First-principles data

- rhombohedral MnTe₂ (#166), -2.4% biaxial strain in (0001), no Poisson relaxation: rev-vdW-DF2 net magnetic moment μ 0.87 Bohr magnetons per atom
- MgCdZn2Te4 (Amm2): r²SCAN cell volume per atom 31.4 Å³ per atom
- tetragonal SrAu₂Ga₂ (#129), at a pressure of 3 GPa: HSE N(E) within ~0.2 eV of E_F 0.364 states/eV per atom
- tetragonal ordered Cd₀.₅Zn₀.₅O (#141): GGA-PBEsol cell volume per atom 11.5 Å³ per atom
- Pb5CdSeTe5 (P3m1), -2.4% biaxial strain in the (0001) plane, other dimensions held: HSE03 computed energy band gap 0.65 eV
- trigonal TaTiPtAl₃ (#164), ordered P3̄m1 structure with 62% unlike-atom pairs: HSE N(E) within ~0.4 eV of E_F 0.439 states/eV per atom
- NaAgIn2Se4 (Fmm2): r2SCANh computed energy band gap 1.38 eV
- tetragonal Cs₂MgSnTe₄ (#121): r2SCAN-L directionally averaged hole effective mass (harmonic mean) 0.645 m₀
- MoCoGe (Pnma): mBEEF (remark: doubtful: the average over energy may be far from the value at the Fermi level itself, and can even change the other way) N(E) within ~0.4 eV of E_F 0.820 states/eV per atom
- tetragonal NbRhAu (#107): GGA-PBEsol ΔE_f -0.33 eV atom⁻¹
- orthorhombic Na₂AgAuTe₂ (#40): HSE (remark: doubtful: it includes the strain energy of another functional's geometry) ΔE_f -0.62 eV atom⁻¹
- rhombohedral SnSi₈C (#160): MACE-MPA-0 (machine-learned potential) ΔE_f 0.25 eV atom⁻¹